According to r2SCAN, Al6 Ga6 Li1 Tb4 [Im-3m, cubic] has an αV/3 at 300 K (r2SCAN, full QHA) of 16.4 ppm/K, an absolute ratio of negative- to positive-Grüneisen mode contributions to thermal expansion at 300 K, calculated with r²SCAN of 0.00 % and a thermal pressure coefficient αK_T in the Dulong–Petit limit from r2SCAN of 3.45 MPa/K.
According to r2SCAN, Mg2 P2 Zn1 [P3m1, trigonal] has a total magnetic moment per atom of 0.00 μB/atom.